First-principles data

A Ga atom (bonded to 4 O; 3.76 Å from the defect) at interstitial H (charge +1; as a hydroxyl; nearest metals Ga at 2.3 Å, Zn at 2.4 Å, Zn at 2.8 Å, Ga at 3.0 Å and Ga at 3.3 Å) in amorphous Ga-Zn-O with Ga:Zn = 5:1 was studied in HSE06 on r2SCAN geometries (remark: such values missed their lab check; a learned potential made the glass), where its nuclear quadrupole coupling constant C_Q of ⁷¹Ga equals 18.3 MHz.

A Ga atom (bonded to 4 O; 3.70 Å from the defect) at interstitial H (charge -1; as a hydroxyl; nearest metals Ga at 2.4 Å, Zn at 2.5 Å, Zn at 3.1 Å, Ga at 3.1 Å and Zn at 3.2 Å) in amorphous Ga-Zn-O with Ga:Zn = 2:1 was studied in r²SCAN (remark: such values missed their lab check; a learned potential made the glass; it may ionize in a larger cell; metals trap two of the electrons; the sign means little, as η is near 1), where its nuclear quadrupole coupling constant C_Q of ⁷¹Ga equals -22.5 MHz and its EFG tensor asymmetry equals 0.99.

Within r²SCAN, a Ga atom (bonded to 4 O at 1.82 to 1.92 Å) (the higher in coupling of 2 such) in amorphous Ga-Zn oxide (Ga:Zn = 1:2) (defect-free, quenched sample 6) (remark: such values missed their lab check; a learned potential made the glass) is found to have a nuclear quadrupole coupling constant C_Q of ⁷¹Ga of 14.8 MHz and an EFG tensor asymmetry of 0.71.

Within r²SCAN, a Ga atom (bonded to 4 O at 1.82 to 1.85 Å) in a-InGaZnO (In:Ga:Zn = 1:4:1) (melt-quench model no. 8, without defects) (remark: such values missed their lab check; a learned potential made the glass) is found to have a nuclear quadrupole coupling constant C_Q of ⁷¹Ga of 11.3 MHz and an EFG tensor asymmetry of 0.34.